Task: estimate the r²SCAN+U result for Mg$_{14}$FeCrO$_{16}$ (space group No. 47).
Answer: bulk modulus 167 GPa

Task: estimate the HSE06 result for HgPtS$_{2}$ (space group No. 14).
Answer: calculated band gap 2.05 eV

Task: estimate the G₀W₀@r²SCAN result for Cs$_{6}$Tl$_{2}$YTe$_{4}$F$_{23}$ (space group No. 10).
Answer: calculated band gap by G0W0 5.20 eV

Task: estimate the r2SCAN result for Ni3Ga3Ge2 (space group R3m).
Answer: shear modulus 61 GPa and Young's modulus 158 GPa

Q: What does HSE06 give for Pb$_{5}$Ga$_{6}$O$_{14}$ (space group No. 36)?
A: The calculated band gap is 2.98 eV.

Q: What does r2SCAN give for V15OsB16 (space group Pm)?
A: The density is 6.48 g/cm³, the energy above competing phases is 18 meV/atom, the cohesive energy is 6.40 eV/atom and the states at Fermi level is 0.31 per eV per atom.

Q: What does r2SCAN give for Mn$_{3}$InC (space group No. 221)?
A: The volume is 13.6 Å³ per atom.

Task: estimate the r2SCAN result for a (100)-oriented surface of Ge$_{23}$RuN$_{32}$ (space group No. 215).
Answer: surface energy 1.96 J/m²

Q: What does the study of adsorption in HSE06+D4 (starting from r²SCAN+rVV10's structures) give for the (210) surface of ZnTe (space group F-43m) (slab: large)?
A: The adsorption energy of CO by HSE06+D4 is -0.43 eV.

Q: What does the study of a defect in DD-RSH-CAM (with r²SCAN's lattice and size correction) give for a cadmium dopant on a lanthanum site in La$_{4}$Mg$_{3}$W$_{3}$O$_{18}$ (space group No. 2)?
A: The defect's donor level by DD-RSH-CAM, below the conduction-band bottom is 3.60 eV, the defect's acceptor level by DD-RSH-CAM, above the valence-band top is 2.33 eV and the defect's deepest level by DD-RSH-CAM, from the nearer band edge is 2.33 eV.

Task: estimate the r2SCAN result for BaSr$_{2}$IF$_{5}$ (space group No. 129).
Answer: density 4.66 g/cm³ and cohesive energy 5.12 eV/atom

Task: estimate the r2SCAN result for Ca$_{2}$LaHf$_{6}$N$_{9}$ (space group No. 162).
Answer: energy of formation -1.83 eV per atom

Q: What does r2SCAN give for lithium indium diselenide (space group No. 227)?
A: The binding energy of a hydrogen-like donor is 9.1 meV, the orbital radius of a hydrogen-like donor is 27.5 Å and the static permittivity that screens a point charge is 28.3.

Task: estimate the r2SCAN result for a (30$\bar{2}$)-oriented surface of Sr$_{3}$La$_{2}$Te$_{2}$O$_{12}$ (space group No. 14) (remark: perhaps lowered by a distortion).
Answer: surface energy 0.92 J/m²

Q: What does r2SCAN give for Mn$_{2}$AgAl (space group No. 123)?
A: The density is 6.59 g/cm³, the energy above competing phases is 76 meV/atom, the cohesive energy is 3.33 eV/atom and the states at Fermi level is 0.46 per eV per atom.

Q: What does r²SCAN+rVV10 give for AcTe (space group Fm-3m)?
A: The net moment is 0.00 μB per atom.